1. amorphous Ta0.5Y0.5O1.45N0.36 on 4H-SiC: DFT (r2SCAN) (remark: a learned potential made the glass) gate insulator density ρ_ins 6.730 g/cc, optical dielectric constant of the insulator 4.470
2. PtTe2 on Mo0.25W0.75Te2: HSE06 with r²SCAN's spin-orbit shift calculated band gap Eg of the bottom layer 1.223 eV, calculated band gap Eg of the top layer 0.646 eV
3. Os(0001) deposited on WO2(100): r²SCAN+rVV10 work of separation 2.35 J/m², adhesion energy Wad (capped at twice the metal's surface energy) 2.35 J/m², contact angle (CA) 111 deg, interface distance d_int 1.99 angstrom
4. MoRh3/AlN(0001): r²SCAN with HSE06 band edges (remark: this method failed its lab check) Ec − EF at the interface 3.27 eV, EF − Ev at the interface 2.34 eV
5. Ni(001) deposited on β-silicon nitride-type Si3N4(10−10): r²SCAN+rVV10 (remark: this method failed its lab check) work of separation 2.97 J/m², adhesion energy Wad (capped at twice the metal's surface energy) 2.97 J/m², contact angle (CA) 89 deg
6. Al(111) on BP(110) (zinc blende structure): r²SCAN+rVV10 interface distance d_int 2.04 angstrom
7. bilayer with WSeS on top of W0.25Mo0.75S2: r²SCAN+rVV10 interlayer binding energy per unit area 17.70 meV/Å², vertical distance between the layers 3.412 angstrom, interface dipole (ID) -0.021 eV
8. Fd-3m LuIr2(110) on Pm-3m YZn(110): r²SCAN+rVV10 work of separation 3.88 J/m², closest atomic contact across the interface 2.43 angstrom, Φ(film) − Φ(substrate) 0.77 eV
9. In(101) on MoN-ended MoN(11−20) (δ-MoN structure): r²SCAN+rVV10 work of separation 2.09 J/m², adhesion energy Wad (capped at twice the metal's surface energy) 1.03 J/m², contact angle (CA) 0 deg, interface distance d_int 2.21 angstrom
10. Ni2Si(100)/ScN(100): r²SCAN+rVV10 with HSE06 band edges (remark: this method failed a lab check: a barrier's change between two metals on one substrate) Ec − EF at the interface 0.15 eV, EF − Ev at the interface 0.77 eV
11. KTbS2(0001) deposited on BaWO4(101): r²SCAN+rVV10 with HSE06 band edges (remark: 4f levels left out) Ev(film) - Ev(substrate) 2.39 eV, Ec(film) - Ec(substrate) -0.69 eV
12. Gd/AlGaAs2(110): r²SCAN with HSE06 band edges (remark: this method failed a lab check: a barrier's change between two contacts on one III–V crystal; this method failed a lab check: a barrier's change between two nitrides or other such compounds on Si or Ge; 4f levels left out) Ec − EF at the interface 0.76 eV, EF − Ev at the interface 0.98 eV
13. cubic CuI(110) deposited on AlSb(110): r²SCAN+rVV10 (remark: not checked against measurements) Ev(film) - Ev(substrate) -0.04 eV, Ec(film) - Ec(substrate) 0.23 eV
14. Fm-3m CoSi2(111) on P4/nmm SnO(001): r²SCAN+rVV10 closest atomic contact across the interface 2.51 angstrom, dipole-induced potential shift at the interface 1.35 eV
15. TaVO5(100)/AlInN2(110) [wurtzite (10-10)] junction: r²SCAN+rVV10 work of separation 0.77 J/m², closest atomic contact across the interface 1.84 angstrom, dipole-induced potential shift at the interface 0.85 eV
16. Ir(111)/Sr2Ge(010): r²SCAN+rVV10 with HSE06 band edges (remark: this method failed a lab check: a barrier's change between two metals on one substrate) Ec − EF at the interface -0.06 eV, EF − Ev at the interface 0.85 eV
17. V2AlC(10-10)/MgTe2O5(110) junction: r²SCAN+rVV10 (remark: this method failed a lab check: work of separation) work of separation 1.58 J/m²
18. InGaAs2(001) [zincblende (100)] deposited on AgGaS2(101): r²SCAN+rVV10 with HSE06 band edges Ev(film) - Ev(substrate) 1.23 eV, Ec(film) - Ec(substrate) -0.49 eV
19. Re3B on Si(001): r²SCAN with HSE06 band edges (remark: this method failed its lab check) Ec − EF at the interface 0.42 eV, EF − Ev at the interface 0.70 eV
20. I4/m Hf5Te4(110) on P42/mnm TiO2(100): r²SCAN+rVV10 with HSE06 band edges (remark: this method failed a lab check: a barrier's change between two metals on one substrate) Ec − EF at the interface 0.45 eV, EF − Ev at the interface 2.93 eV
21. I-42d AgInSe2(110) on I-42d AgAlTe2(110): r²SCAN+rVV10 with dielectric-dependent hybrid r²SCAN band edges (remark: not checked against measurements) Ev(film) - Ev(substrate) -0.29 eV, Ec(film) - Ec(substrate) -1.53 eV
22. Cu3Sn(100)/CaCd2Sb2(0001): r²SCAN+rVV10 with HSE06 band edges (remark: this method failed a lab check: a barrier's change between two metals on one substrate) Ec − EF at the interface 0.66 eV, EF − Ev at the interface -0.08 eV
23. WIr3 on diamond(001): DFT (r2SCAN) interfacial energy γ 4.49 J/m²
24. Os(0001) deposited on Ni2B(112): r²SCAN+rVV10 work of separation 4.86 J/m², adhesion energy Wad (capped at twice the metal's surface energy) 4.86 J/m², contact angle (CA) 71 deg, interface distance d_int 1.81 angstrom
25. AgAlSe2(101) deposited on MgGeP2(101), fit 2: r²SCAN+rVV10 (remark: this method missed its lab check) Ev(film) - Ev(substrate) -0.25 eV, Ec(film) - Ec(substrate) -0.16 eV
26. F-43m BeTe(110) on F-43m CdS(110): r²SCAN+rVV10 with HSE06 band edges (remark: this method missed its lab check) Ec(film) - Ec(substrate) 1.50 eV
27. Fe(110)/ferroelectric orthorhombic HfO2(110): r²SCAN+rVV10 with HSE06 band edges (remark: this method failed a lab check: a barrier's change between two metals on one substrate) Ec − EF at the interface 2.19 eV, EF − Ev at the interface 3.85 eV
28. CuTe(001)/GaGeTe(0001) junction: r²SCAN+rVV10 closest atomic contact across the interface 3.85 angstrom, dipole-induced potential shift at the interface -0.03 eV
29. TiNi2Ga/GaAs(100): DFT (r2SCAN) interfacial energy γ 0.91 J/m²
30. Ta(110) on Ca-ended CaTiO3(010) (orthorhombic perovskite structure): r²SCAN+rVV10 (remark: this method failed a lab check: a work of adhesion's change between two substrates) work of separation 1.67 J/m², adhesion energy Wad (capped at twice the metal's surface energy) 1.67 J/m², contact angle (CA) 115 deg
31. Pd3B(010)/YAg(110) junction: r²SCAN+rVV10 work of separation 3.08 J/m², closest atomic contact across the interface 2.59 angstrom, Φ(film) − Φ(substrate) 0.96 eV
32. Sn/diamond(110): r²SCAN with HSE06 band edges (remark: this method failed its lab check) Ec − EF at the interface 4.14 eV, EF − Ev at the interface 1.16 eV